formula & space group & theory & result \\
\hline
Tl5At2Cl3 & C2/m & r2SCAN+rVV10 & mean Bader charge (Tl) 0.64 e; mean Bader charge (At) -0.53 e; mean Bader charge (Cl) -0.72 e \\
LaIr2GaGe & P4/nmm, tetragonal & r2SCAN & mean Bader charge (La) 1.65 e; mean Bader charge (Ir) -1.17 e; mean Bader charge (Ga) 0.43 e; mean Bader charge (Ge) 0.26 e \\
Sr2Ag3Ga5 & Ibam, orthorhombic & r2SCAN & mean Bader charge (Sr) 1.40 e; mean Bader charge (Ag) -0.65 e; mean Bader charge (Ga) -0.17 e \\
ScZrNS & R3m & r2SCAN & mean Bader charge (Sc) 1.60 e; mean Bader charge (Zr) 1.83 e; mean Bader charge (N) -2.03 e; mean Bader charge (S) -1.40 e \\
TlPb2MnCl8 & P2/m, monoclinic & r2SCAN+U+rVV10 & mean Bader charge (Tl) 1.05 e; mean Bader charge (Pb) 1.35 e; mean Bader charge (Mn) 1.48 e; mean Bader charge (Cl) -0.65 e \\
Nb4WSi3 & I4/mcm, tetragonal & r2SCAN & mean Bader charge (Nb) 0.85 e; mean Bader charge (W) -0.03 e; mean Bader charge (Si) -1.12 e \\
SrLaPt2As2 & P-3m1, trigonal & r2SCAN & mean Bader charge (Sr) 1.46 e; mean Bader charge (La) 1.73 e; mean Bader charge (Pt) -0.98 e; mean Bader charge (As) -0.61 e \\
Fr2Li3Br5 & C2/m & r2SCAN+rVV10 & mean Bader charge (Fr) 0.85 e; mean Bader charge (Li) 0.90 e; mean Bader charge (Br) -0.88 e \\
Ba3RhAu & P21/m, monoclinic & r2SCAN & mean Bader charge (Ba) 0.96 e; mean Bader charge (Rh) -1.25 e; mean Bader charge (Au) -1.65 e \\
SrRhPdSn2 & P4/nmm, tetragonal & r2SCAN & mean Bader charge (Sr) 1.43 e; mean Bader charge (Rh) -0.78 e; mean Bader charge (Pd) -1.01 e; mean Bader charge (Sn) 0.18 e \\
Rb2HgGeO4 & I-4, tetragonal & r2SCAN & mean Bader charge (Rb) 0.85 e; mean Bader charge (Hg) 0.97 e; mean Bader charge (Ge) 2.38 e; mean Bader charge (O) -1.27 e \\
Ga2O3 & R-3, rhombohedral & r2SCAN & mean Bader charge (Ga) 1.99 e; mean Bader charge (O) -1.33 e \\